Simulation summary

PET-OMat-S (machine-learned potential) predicts that Al2Ni5Pd [I4/mmm] has a lowest optical phonon at the zone centre (negative if imaginary) of 96.67 cm⁻¹. DFT (PBEsol) predicts that TaMnAl2 [P4/mmm] has a lowest optical phonon at the zone centre (negative if imaginary) of 135.8 cm⁻¹. HSE06+D3(BJ) gives C8H6Se2 [P21/c] (at 6 GPa) a lowest optical phonon at the zone centre (negative if imaginary) of 57.78 cm⁻¹. PET-OMat-S (machine-learned potential) predicts that Bi2Li2Th [P-3m1] has a lowest optical phonon at the zone centre (negative if imaginary) of 67.69 cm⁻¹.